With vdW-DF3-opt2, we obtain for a neutral phosphorus vacancy (V_P) (next to 1 Hf and 8 Ti) in ordered Hf₀.₅Ti₁.₅P [I4mm] (30-atom simulation cell) a near-Fermi-level density of states (DOS, window half-width ≈ 0.4 eV) of 0.715 states/eV per atom.

Calculations on Pb4Cd2TeSSe4 [C2] with r2SCAN yield an E_form of -0.61 eV per atom.